According to r²SCAN on HSE06 geometries, a beryllium-for-silicon substitution paired with fluorine at an interstitial site in 4H-SiC (P63mc) (4H polytype, charge 0, spin 1/2, on the hexagonal site of Si, about Cs symmetry, nucleus: C with 4 Si at 1.88 to 1.89 Å, 2.87 Å from the atom with the most spin, mean of 2 alike) (remark: in a test radical the isotropic part was over 25% off the all-electron value) has an isotropic ¹³C hyperfine coupling a of 14.7 MHz and an axial ¹³C hyperfine coupling b (A∥ = a + 2b) of 4.40 MHz. According to DD-PBE0 on HSE06 geometries, the beryllium–vacancy pair in diamond (C) (charge +1, spin 1/2, about Cs symmetry, nucleus: C with 4 C at 1.53 to 1.56 Å, 5.97 Å from the atom with the most spin, mean of 2 alike) (remark: may not be the lowest state of this charge) has an isotropic ¹³C hyperfine coupling a of 12.2 MHz, an axial ¹³C hyperfine coupling b (A∥ = a + 2b) of 2.39 MHz and a net spin on the atom (in its Voronoi cell) of 0.018 electrons.